compound  symmetry  method  mean atomic volume [Å3/atom]
Rb2HgPdF6  Fm-3m  DFT (r2SCAN)  17.3
Zn2FeSbO6  P21/m  r2SCAN+U  10.4
RbLiNd2S4  Cmcm  r2SCAN+rVV10  25.7
C8H16N4O5  P21  r2SCAN+rVV10  8.1
Bi2NpMoO8  C2/m  r2SCAN+U  14.9
Rh5Zn2SnB2  P4/mbm  DFT (r2SCAN)  13.1
Tl2Pb3NpSe6  C2/m  r2SCAN+rVV10  29.6
K4Mg2SnGe  Amm2  DFT (r2SCAN)  37.1
Sc6Bi2Sb3Te  C2/m  r2SCAN+rVV10  25.7
Tl3Bi2PuSe6  C2/m  r2SCAN+rVV10  29.7
TlTi2Cl8  P-1  r2SCAN+U+rVV10  28.0
MgV8(PO4)12  P1  r2SCAN+U  12.0